Simulation summary

Pt2Ni2Cu2Al9 (space group P-3m1), Sn_Al (next to 6 Ni), 1 out of 27 | DFT (r2SCAN) | N(E) within ~0.4 eV of E_F: 0.198 states/eV per atom
Ti2TaGe2 (space group P4/mbm), neutral V_Ta, 30 atoms/cell | vdW-DF | N(E) within ~0.4 eV of E_F: 0.612 states/eV per atom